Within PBEsol on HSE06 geometries, the gallium-vacancy pair (Ga<sub>Zn</sub>–Vac<sub>In</sub>) in monoclinic GaInO<sub>4</sub>Zn (P2/m) (Ga and Zn ordered in rows, charge -1, spin 1/2, on the In site with 6 O at a mean 2.19 Å, about Cs symmetry) is found to have a total spin population on the Ga atoms of 0.00 electrons, a total spin population on the In atoms of -0.01 electrons, a total spin population on the O atoms of 0.95 electrons and a total spin population on the Zn atoms of 0.06 electrons.
The nitrogen-nitrogen pair (N<sub>i</sub>–N<sub>i</sub>) in GaN (charge +1, spin 1/2, about C1 symmetry) was studied in r2SCAN on HSE06 geometries, where its total spin population on the Ga atoms equals 0.07 electrons and its total spin population on the N atoms equals 0.93 electrons.